Calculated properties

At the DFT (PBEsol) level, cubic Sc3ZnO (Pm-3m) shows a D(E) averaged from about 0.4 eV below to about 0.4 eV above EF of 0.479 states/eV per atom.
At the r2SCAN meta-GGA level, orthorhombic ordered Ta0.5Nb0.5Mo4 (Cmmm) shows a D(E) averaged from about 0.4 eV below to about 0.4 eV above EF of 0.481 states/eV per atom, a highest zone-center phonon frequency of the computed cell of 270.3 1/cm and a ΔH_mix relative to TaMo4 (I4/mmm) and NbMo4 (I4/mmm) of 0.326 meV per atom.